DFT results

We ran r²SCAN+rVV10 on the reaction C=C + HBr → C(Br)-CH of one molecule with one C=C bond in hydrogenated amorphous carbon (a-C:H) with 36% H (modelled as C96H54) (at one 1.34 Å bond picked as typical, with the attacked C bonded to 1 H and 2 C, and the double bond's other C to 3 C at angles of 113° and 127° to the bond, at the transition state) (remark: the glass is a bond-switching model; the highest of 2 saddles) and found that its attacked-C Bader charge is -0.07 e, its Bader atomic charge of the other C in the double bond is -0.02 e, its Bader charge of the molecule-derived Br is -0.59 e and its partial charge (Bader) on the transferred H is 0.20 e.